Simulation summary

r²SCAN predicts that InCu2F6 (#12) has a volume of 12.8 A^3/atom.
r²SCAN predicts that SrIn4 (C2/m) has a volume of 28.5 A^3/atom.
r²SCAN predicts that NiMnNb (#74) has a volume of 13.7 A^3/atom.
r²SCAN predicts that Pd4TiHf (#12) has a volume of 16.0 A^3/atom.